r²SCAN predicts that Zr₄Ta (space group P-1) has a density of states within about 0.4 eV of the Fermi energy of 1.557 states/eV per atom and an ω_max(Γ) of the simulation cell of 164.2 cm⁻¹. HSE predicts that Rb4TeSeS4 (space group Cm) has a calculated VBM–CBM gap of 2.04 eV. PET-OMAD-S (machine-learned potential) gives LiBeP (space group P4/nmm) (under uniaxial strain of -0.75% in the [001] direction) a κl,avg (300 K) of 10.71 W/m-K, a lattice contribution to the thermal conductivity normal to the c axis at 300 K of 12.96 W/m-K, a κL along the c axis at 300 K of 6.223 W/m-K and an isotropic average of the lattice thermal conductivity tensor at 300 K in the absence of isotopic disorder of 10.84 W/m-K. SevenNet-l3i5 (machine-learned potential) gives Y₂ScInO (space group P4/mmm) an atomic volume of 20.8 Å3/atom. HSE predicts that cubic BaFeO₃ (space group Pm-3m) has a density of states within about 0.2 eV of the Fermi energy of 0.091 states/eV per atom, a spin polarization near the Fermi level of 100 % and a largest atomic spin magnetic moment of 3.723 Bohr magnetons. r²SCAN gives Na4Zn (space group I4/mmm) a C44 of 7.07 GPa, a Poisson's ratio (Voigt–Reuss–Hill average) of 0.345, a polycrystalline longitudinal sound velocity of 2.980 km/s, an isotropic aggregate VS of 1.451 km/s and an elastic-constant Debye temperature TD of 154.4 K. M06-SX gives CsAg2Cl3 (space group Immm) a calculated VBM–CBM gap of 3.29 eV. B1WC gives Sr₄YSc₇O₁₆ (space group Pm) a calculated min. direct gap of 4.943 eV. GGA-PBEsol gives Ca₂CoNiIn₄ (space group Amm2) a density of states within about 0.2 eV of the Fermi energy of 0.653 states/eV per atom, a shear modulus (VRH average) of 33.08 GPa, an E_Hill of 84.96 GPa, a Poisson's ratio (Voigt–Reuss–Hill average) of 0.284, a polycrystalline longitudinal sound velocity of 4.079 km/s and an isotropic aggregate VS of 2.239 km/s. MACE-MPA-0 (machine-learned potential) predicts that bismuth niobate (BiNbO₄) (space group Cm) has a lowest Γ-point phonon frequency excluding acoustic modes (imaginary reported as negative) of 34.78 cm⁻¹. PBE0+SOC gives Zn₂TiSnO₆ (space group R3) a calculated VBM–CBM gap of 5.30 eV. SCAN predicts that Mg2HgO3 (space group P-6m2) has a calculated VBM–CBM gap of 0.00 eV. r²SCAN predicts that Al₃InSi₂O₁₀ (space group Pnn2) has an atomic volume of 11.6 Å3/atom. r²SCAN+rVV10 gives Y₃NiIn₂Al₃ (space group P-62m) a density of states within about 0.2 eV of the Fermi energy of 0.297 states/eV per atom. r²SCAN gives LiAt (space group F-43m) a theoretical density of 4.947 g/cm^3, an average nearest-neighbor distance ⟨dNN⟩ of 2.870 Å, a lattice constant a of 6.629 Å and a mean Li-site bond distance (CN = 4) of 2.870 Å. GGA-PBEsol gives ScTiCu4GaAl (space group P4/mmm) an atomic volume of 13.7 Å3/atom. HSE predicts that Cd5Se4Te (space group R-3m) has a density of states within about 0.2 eV of the Fermi energy of 0.091 states/eV per atom. DFT-LDA predicts that Pt₂Cu₂Al (space group I4/mmm) (using the Co₂Cu₂Al cell parameters) has a calculated VBM–CBM gap of 0.00 eV. GGA-PBEsol gives Li₇TaO₆ (space group R3) (remark: without LO-TO splitting) a maximum zone-center phonon frequency (no LO-TO splitting) of 741 cm⁻¹. r²SCAN gives Z-phase TaCrN a lowest Γ-point phonon frequency excluding acoustic modes (imaginary reported as negative) of 111.0 cm⁻¹. r²SCAN predicts that SrNiRuSiGe (space group C222₁) has a density of states within about 0.4 eV of the Fermi energy of 0.393 states/eV per atom, an ω_max(Γ) of the simulation cell of 416.8 cm⁻¹ and an enthalpy of mixing ΔH_mix from the I-4m2 end members SrNiRuGe₂ and SrNiRuSi₂ of -4.342 meV per atom. PBEsol on HSE06 bands + SOC predicts that CsZnP (space group P-6m2) has an orientation-averaged electron mobility at 300 K of 279.0 cm2/V·s, a μn (⊥ c, T = 300 K) of 318.7 cm2/V·s, an electron mobility μe in the c direction at 300 K of 199.4 cm2/V·s, a direction-averaged hole drift mobility at 300 K of 41.68 cm2/V·s, a basal-plane hole mobility at 300 K of 61.34 cm2/V·s and a hole mobility μh along [001] at 300 K of 2.368 cm2/V·s. GGA-PBEsol predicts that YSc₃Ag₆ (space group Amm2) has an atomic volume of 19.4 Å3/atom. r²SCAN predicts that Nb₃MoCN₂ (space group Immm) has a calculated VBM–CBM gap of 0.00 eV.